Simulation summary

orthorhombic ordered SnSe₀.₇₅S₀.₂₅ (space group Pmn2₁, #31), (100) slab | r2SCAN meta-GGA | surface energy σ: 0.17 J m⁻²
tetragonal ordered Hg₀.₇₅Cd₀.₂₅Te (space group I-42m, #121), (110) slab | r²SCAN+rVV10 | surface energy σ: 0.29 J m⁻²
AgIn2PSe2 (space group I-4m2), (001) surface | r²SCAN+rVV10 | surface energy σ: 0.33 J m⁻²
tetragonal Be₈Cd₇PbSn₁₆P₃₂ (space group P-4, #81), (112) slab | r2SCAN meta-GGA | surface energy σ: 0.73 J m⁻²
D024 HfPd₃ (space group P6₃/mmc, #194), (0001) slab | r2SCAN meta-GGA | surface energy σ: 1.79 J m⁻²
orthorhombic MoPd (space group Pmma, #51), (011) slab | r2SCAN meta-GGA | surface energy σ: 2.36 J m⁻²
monoclinic Tl₂B₂Se₇ (space group C2/c, #15), (31-3) slab | r2SCAN meta-GGA | surface energy σ: 0.16 J m⁻²
orthorhombic Sr₂CdAs₂ (space group Cmc2₁, #36), (001) slab | r2SCAN meta-GGA (remark: may be polar) | surface energy σ: 0.76 J m⁻²